Calculated properties

1. Mg5STe4 in I-4m2, (100) surface, 9.0 Å film: HSE (remark: doubtful: the cells may differ in a second way, such as a distortion that only some of them made, so their differences needn't come from the stated change) computed lowest direct bandgap 3.218 eV